Calculated properties

crystal	symmetry	functional	mean electron effective mass [m_e]
SnCSi2O8	#143	PBE	0.82